Calculated properties

When H$_{2}$ adsorbed on the Si-terminated TiSi(210) surface (b < c < a) is calculated with optB88-vdW//rev-vdW-DF2 (remark: the same calculation in rev-vdW-DF2 missed its lab check on binding energies), the adsorption Gibbs free energy ΔG$_{ads}$(T, p) at T = 200 °C and p = 10 Pa, harmonic approximation is 0.64 eV, the adsorption Gibbs free energy ΔG$_{ads}$(T, p) at T = 300 °C and p = 10 Pa, harmonic approximation is 0.84 eV and the adsorption Gibbs free energy ΔG$_{ads}$(T, p) at T = 400 °C and p = 10 Pa, harmonic approximation is 1.03 eV.

We ran RPBE + Boltzmann transport on tetragonal Sc$_{2}$RuIn (P4/mmm) (remark: the same calculation in r2SCAN missed its lab check) and found that its phonon-limited electrical resistivity along a at 673 K is 44.7 uOhm cm, its ρ$_{c}$(673 K), phonon-limited is 23.3 uOhm cm and its average electrical resistivity over crystal directions at 673 K, phonon scattering only is 34.2 uOhm cm.

When Al on Si's site next to interstitial Fe in diamond cubic Si (Fd-3m) (charge +1, spin 2, about Cs symmetry, nucleus: Fe with 1 Al at 2.45 Å and 9 Si at 2.47 to 2.90 Å, part of the defect and with the most spin) is calculated with DD-PBE0 on HSE06 geometries, the Voronoi spin population of the atom is 2.769 electrons.

We ran r²SCAN ΔSCF on an N atom (bonded to 5 Ti at 2.01 to 2.40 Å and 1 La at 3.01 Å; bonded to the added La; in the electrode's outer plane) at La on Zr's site (2.8 Å into the monoclinic ZrO2(010) from the electrode's outer plane) in a stack of monoclinic ZrO2(010) between TiN(001) electrodes with 5.5 more O per nm² (remark: atoms' shifts narrowly missed their lab check; one small model of the interface; includes a wider rearrangement of the stack) and found that its N 1s CEBE (zero at E$_{F}$, scale calibrated to one measured line) is 396.30 eV and its E$_{B}$(N 1s) − mean E$_{B}$(N 1s, defect-free electrode interior) is -0.88 eV.